Calculated properties

the decomposition of surface-bound NH3 to surface-bound NH2 and H on Ru(0001) with 7.9 coadsorbed O atoms per nm² (slab area 1.02 × 10⁻¹⁴ cm² per cell) was studied in rev-vdW-DF2 (remark: this method missed its lab check on clean surfaces' barriers), where its reaction barrier measured from the adsorbed reactant equals 1.78 eV, its transition-state energy relative to the separately adsorbed products equals 1.00 eV, its saddle-point energy with respect to the gaseous reactant equals 0.34 eV and its change in transition-state energy from the clean surface, with both energies relative to the gas equals 0.32 eV.

An O atom (bonded to 2 In and 2 Zn; 3.23 Å from the defect) at an O vacancy (charge 0; the missing O was bonded to 1 In, 2 Ga and 1 Zn; nearest metals Ga at 1.5 Å, Zn at 1.7 Å, Ga at 2.4 Å, In at 2.5 Å and In at 3.5 Å) in amorphous InGaZnO4 (cooled at 270 K/ps) was studied in r²SCAN (remark: not checked against measurements; a learned potential made the glass; with the core hole its sign may differ), where its initial-state chemical shift of the O 1s binding energy from its mean in the defect-free film equals -0.05 eV and its O 1s binding energy shift in the initial-state approximation, relative to the same atom without the defect equals -0.09 eV.

A surface O atom (bonded to Si, and to Mg of the adsorbate; 0.4 Å below the adsorbate-free surface's top heavy atom) beside the adsorbed product of the step Mg-O-H* + HfCl4 → Mg-O-HfCl3* + HCl (earlier: MgCp2 binds at O-H and loses Cp as CpH, then H2O replaces the grafted group's Cp with OH, releasing CpH) on (101) face of alpha-cristobalite SiO2 carrying 4.9 hydroxyls per square nanometre as single silanols (adsorbed at an areal density of 0.61/nm²) was studied in HSE06 ΔSCF on r2SCAN+rVV10 geometries (remark: its lab check passed, but had no case like this; the product may have lower forms), where its O 1s core ionization energy (relative to the vacuum level of the surface with no adsorbate, calibrated using one experimental peak) equals 535.77 eV and its O 1s binding energy shift relative to the substrate peak equals -2.18 eV.

the gas-phase ligand-exchange reaction TaCl5 + BH3 → TaHCl4 + BH2Cl was studied in collision-limit rate theory on r2SCAN-D4//ωB97X-D3(BJ) (remark: not checked against measurements; no saddle was found, and the real rate may be far lower), where its log10 of an upper limit on the rate constant (cm³ molecule⁻¹ s⁻¹) at 100 °C in the high-pressure limit equals -11.5, its log10 of an upper limit on the rate constant (cm³ molecule⁻¹ s⁻¹) at 200 °C in the high-pressure limit equals -10.7, its log10 of an upper limit on the rate constant (cm³ molecule⁻¹ s⁻¹) at 300 °C in the high-pressure limit equals -10.2 and its log10 of an upper limit on the rate constant (cm³ molecule⁻¹ s⁻¹) at 400 °C in the high-pressure limit equals -9.8.

the (22-41) twin boundary in WC-type WC was studied in LAK + Landauer transport (remark: the same calculation in r2SCAN missed its lab check on pure metals' clean boundaries), where its resistance-area product equals 16.0 fΩ m², its mean electron reflection probability equals 76.6 % and its Landauer conductance per unit area equals 0.04788 ×10¹⁵ S/m².

Within RPBE on rescaled r2SCAN geometries, a free-standing (111) nanofilm (thickness 3.01 nm) of RuAl (ruthenium aluminide) (Pm-3m) (35 atomic planes thick, aluminum outermost on each side) (remark: not checked against measurements) is found to have an energy per atom relative to the bulk crystal at 0 K (excess atoms referenced to Al metal) of 0.095 eV/atom and a 0 K surface excess energy per nominal area with a metallic Al reservoir for off-stoichiometric atoms of 1.69 J m-2.

Within PBE0-D3(BJ), the gas-phase reaction P(NHMe)3 → PH(NHMe)2 + HN=CH2 (remark: not checked against measurements) is found to have a ΔH‡ (298 K), one step of 258.6 kJ mol⁻¹ and a single-step entropy of activation, ΔS‡, at 298 K and 1 bar of -7 J/(mol K).

Within transition-state theory on rev-vdW-DF2//r2SCAN+rVV10, the reaction [C4H10O3Si]H* + MoO2Cl2 → [C4H10O3Si]MoO2Cl* + HCl at a full inhibitor layer of butyltrihydroxysilane (bound by Si(nBu)(OH)3 + NH2* → SiC4H11O3* + NH3; 3.4 per nm²) on a-Si3N4 with an areal density of 4.3 per nm² for NH2 and 4.3 per nm² for NH (1.16 nm² slab cell, gas phase at 10 Pa) (remark: not checked against measurements; an unconfirmed saddle; its edge-sharing tetrahedra may be unusually reactive; one patch of a glass that a learned potential made; the separated products may be too high; the slab has a lower form; with estimated vibrations) is found to have a log10 of the site-normalized net reaction rate in s⁻¹ at 250 °C, with competing channels neglected of -3.2, a log10 of the site-normalized net reaction rate in s⁻¹ at 400 °C, with competing channels neglected of -2.7 and a log10 of the site-normalized net reaction rate in s⁻¹ at 550 °C, with competing channels neglected of -2.3.

a freestanding HfO2 membrane with (001) faces and 6 cation layers, derived from the polar oIII polymorph (Pca2_1) (c as polar axis, positive polar surface functionalized with OH⁻ and negative one with H⁺, areal density 1 per 26 Å² each) was studied in HSE06 on r2SCAN+rVV10 geometries (remark: not checked against measurements; sensitive to the arrangement of H; the k-mesh can miss a band edge), where its E_vac − E_CBM(bulk) at the positive polar face equals 1.50 eV and its χ (bulk CBM, P⁻ surface) equals 1.33 eV.

A C atom (in C4F4; bonded to F and 2 C) of reacted hexafluorobutadiene (split into 2 × F (on Al) and C4F4 (on Al and Ni)) on bare NiAl(110) (coverage 1.08 per nm²) was studied in r2SCAN on r2SCAN+rVV10 geometries (remark: other products may be lower), where its Q_Bader of C (ground state) equals 0.33 e, its Bader charge of C with the core hole (hole charge included) equals -0.63 e and its change in adsorbate Bader electron population from the ground state to the core-hole state (overestimates electron transfer) equals 0.81.

Mo(C2H5)Cl3* dissociation to Mo(C2H4)Cl3* + H* at the (110) surface of molybdenum was studied in harmonic transition-state theory on optB88-vdW//rev-vdW-DF2 (remark: the same calculation in rev-vdW-DF2 missed its lab check on barriers), where its lg(k_rev/s⁻¹) at 300 °C, site-normalised, unit coverages equals 1.3.

Within r2SCAN+rVV10, tricarbonyl(trimethylenemethane)ruthenium adsorbed on a full inhibitor layer of methanethiol (bound by MeSH → CH3S* + ½ H2; 6.2 per nm²) on clean (100) surface of TiN (1.78 nm² of surface per supercell) (remark: not checked against measurements) is found to have an adsorption energy for molecular (undissociated) adsorption, negative if favourable of -0.47 eV.

Within r2SCAN + defect scattering theory, As on Cu's site in Cu (Fm-3m) is found to have a residual resistivity per atomic percent in the dilute limit of 6.17 μΩ cm per at.%.

Within r2SCAN+rVV10//rev-vdW-DF2, Rh(PF3)2* + AlH3Cl* -> RhH(PF3)2* + AlH2Cl* on Al/Rh-terminated RhAl (110) (remark: the same calculation in rev-vdW-DF2 missed its lab check; only an estimate, as no saddle converged) is found to have an activation energy relative to the separately adsorbed reactants of 1.86 eV.

the Σ19 (331)[1-10] symmetric tilt grain boundary in bcc Nb was studied in r²SCAN (remark: this method missed its lab check), where its γGB equals 1.147 J m-2 and its ΔV/A equals 0.12 angstrom.

Within RPBE, Ti-doped Ir Σ5 (210)[001] symmetric tilt grain boundary (fcc) (one impurity atom per 0.83 nm²) (remark: only its sign in r2SCAN was checked against measurements; the fracture surfaces are metastable) is found to have a Rice-Wang embrittlement energy per solute atom, signed negative for embrittlers and positive for cohesion enhancers, solute at its lowest-energy site on either fracture surface of -0.16 eV.

An In atom (bonded to 6 O; 2.37 Å from the defect) at an O vacancy holding two H (charge +2; as one H on metal and a hydroxyl; the missing O was bonded to 1 In and 3 Zn; nearest metals Zn at 1.8 Å, In at 2.0 Å, Zn at 2.4 Å, Zn at 2.4 Å and In at 3.6 Å) in a-InGaZnO (In:Ga:Zn = 5:1:6) was studied in r²SCAN (remark: such values missed their lab check, which had only other elements; a learned potential made the glass; includes a lasting rearrangement of the glass), where its ¹¹⁵In C_Q equals 182 MHz and its η (EFG) equals 0.55.

Within LDA, perovskite SrTiO3 with 3 Sr replaced by Ba in a supercell of 4 formula units (lowest arrangement found, (001) film clamped to the lattice of SrVO3, space group P4mm, pseudocubic axes a ≤ b) (remark: not checked against measurements; functionals give different forms of the perovskite cell; for one orientation of the dopants) is found to have an a-axis length of 3.776 angstrom, a lattice constant b of 3.776 angstrom, a cell parameter along the c axis of 4.170 angstrom, a V/f.u. of 59.46 Å^3 and a ⟨B–X–B⟩ angle (B = octahedral cation, X = bridging anion) of 170.6 °.

aqueous [Ru(C5H7O2)(H2O)4]²⁺ (octahedral, doublet, ligand bound by 2 carbonyl O; ligand, in any protonation state: acetylacetonate) was studied in B3LYP-D4/C-PCM with no outer waters, where its highest harmonic frequency equals 3785 cm⁻¹.

Within LDA, sphalerite-type GaN with Yb occupying 4.17% of the cation sublattice (relaxed lattice parameters and positions (zero stress), one Ga46Yb2N48 SQS, no configurational averaging) (remark: the same calculation in HSE06 missed its lab check; 4f levels left out) is found to have a calculated band-gap energy (counting any defect levels) of 2.00 eV.

Within scalar-relativistic LDA, an isolated pair of neutral Y and W atoms (lowest electronic state found, relative to the separate atoms) (remark: not checked against measurements; lacks spin-orbit coupling, which matters here) is found to have a two-body interaction energy at 1.1 Å separation of 134.4 eV, a two-body interaction energy at 1.2 Å separation of 83.14 eV, a two-body interaction energy at 1.3 Å separation of 50.83 eV, a two-body interaction energy at 1.4 Å separation of 29.93 eV, a two-body interaction energy at 1.5 Å separation of 16.65 eV and a two-body interaction energy at 1.6 Å separation of 8.337 eV.

A Ru interstitial in Si (silicon) (charge 0, spin 1, about Td symmetry, nucleus: Si with 4 Si at 2.35 to 2.36 Å, 4.73 Å from the atom with the most spin, mean of 4 alike) was studied in PBEsol on HSE06 geometries (remark: the isotropic part lacks core polarization), where its Fermi-contact hyperfine coupling a for silicon-29 equals 0.98 MHz and its A_dip(²⁹Si) (A∥ = A_iso + 2A_dip) equals -0.09 MHz.

The reaction Si-H + HF → Si-F + H2 of one molecule with one Si-H bond in amorphous Si:H at 10 at.% H concentration (cell composition H12Si108) (3 typical bonds, averaged) was studied in r2SCAN on r2SCAN+rVV10 geometries (remark: barely checked against measurements; a learned potential made the glass; probably about 0.2 eV too low, to judge by coupled cluster on molecules), where its activation barrier ΔE‡ referenced to the molecule's most stable precursor state at the bond equals 1.39 eV.

Within r2SCAN+rVV10, a single Cu adatom on Rh(111) with a quarter monolayer of C (remark: not checked against measurements; the slab's magnetism may be an artefact; the added element's arrangement is assumed) is found to have a hopping diffusion barrier E_hop along the lowest-barrier direction of 0.391 eV.